Computed values

MgYAu2Zn2 (P-3m1) by GGA-PBEsol → atomic volume 18 A^3/atom
WNi2 (10-10) (P6/mmm), film thickness 3.5 Å by WC (remark: doubtful: it includes the strain energy of another functional's geometry) → surface formation energy 3.1 J/m^2
TaCrGaC (P-3m1) by WC → electronic density of states near the Fermi level (within about 0.2 eV) 0.617 states/eV per atom
FeAu4, (101) film, about 8 Å thick ({551} on the underlying cubic axes), with Ag for the outermost Au by GGA-PBEsol → net magnetization 0.6 μB/atom
Hf2TiIrO8, (010) slab, film thickness ca. 10 Å, Miller indices {110} referred to the underlying tetragonal lattice by HSE → net magnetization 0.1 μB/atom
PtS (P4_2/mmc), lutetium-for-platinum substitution, 1 in every 16 substituted by HSE → calculated widest gap in the density of states around EF 1.427 eV, calculated energy separation between the highest filled and lowest empty states 0.000 eV; vs experimental value: undoped PtS (P42/mmc): band gap 0.64 eV (thermal gap)
Ag2Cu7 (100) (C2/m), film thickness 15.6 Å by r²SCAN → average nearest-neighbour interatomic distance 2.519 angstrom, film thickness measured between the outermost atomic centers 13.75 angstrom, shortest interatomic contact 2.445 angstrom
TaRhCoZn (F-43m), neutral vacant zinc site, 32-atom supercell by r²SCAN → electronic density of states near the Fermi level (within about 0.4 eV) 0.397 states/eV per atom, spin polarization near EF 66.69 %, net spin magnetisation per cell 6.234 μB, highest spin magnetic moment among all atomic sites 1.194 μB
Zr4NbC4, (001) slab, thickness: approx. 9 Å, indexing: ordered cell by HSEsol → calculated band gap Eg 0.0 eV
ScInAlN3 (C2/c) by r²SCAN → ΔEf -1.0 eV/atom
Sc3AuAl2 (110) (P4/mmm), film thickness 4.8 Å by AM05 (remark: doubtful: it includes the strain energy of another functional's geometry) → surface formation energy 1.5 J/m^2
VCoSi (001) (Pnma), film thickness 13.5 Å by GGA-PBEsol → calculated band gap Eg 0.0 eV
HgZn3Se2Te2 (P3m1), phosphorus-for-selenium substitution (next to 4 Zn), 1 in every 8 substituted by LDA (remark: doubtful: it includes the strain energy of another functional's geometry) → ΔE_sub 1.1 eV
SrMgPt2Zn (I-4m2), neutral zinc-on-magnesium antisite defect, 25-atom supercell by optB88-vdW → electronic density of states near the Fermi level (within about 0.4 eV) 0.353 states/eV per atom
MgZn5O6 (P2) by r²SCAN → lattice parameter a 4.557 angstrom, unit-cell parameter b 4.568 angstrom, cell length c 7.204 angstrom
Ir4Rh5 (I4/mmm), (100) surface, 8.1 Å film by r²SCAN → average nearest-neighbour interatomic distance 2.588 angstrom, film thickness measured between the outermost atomic centers 6.510 angstrom, shortest interatomic contact 2.544 angstrom